First-principles data

Cd1 Pb5 Se6 (C2/m)
functional: GGA-PBEsol
mean distance from Pb to its 6 nearest neighbours: 3.046 Å
mean distance from Cd to its 6 nearest neighbours: 2.874 Å